Within r2SCAN on r2SCAN+rVV10 geometries, a Mo atom (in ClMoO2; bonded to 2 O and Cl, and to 3 O of the surface) of the adsorbed product of the step MoO2Cl2 → MoO2Cl* + Cl* on clean rutile TiO2(110) (surface coverage 0.87 nm⁻²) (remark: the product may have lower forms; less sure, as electrons probably drifted into a level that the hole pulls down) is found to have a Bader charge of Mo (with the core hole, counting its charge) of 2.37 e and an adsorbate's gain of Bader electrons with the core hole (which overstates the charge transfer) of 0.66.
Within DD-RSH-CAM, iridium on the hafnium site in ferroelectric orthorhombic HfO2 is found to have a lowest stable charge of -3 e.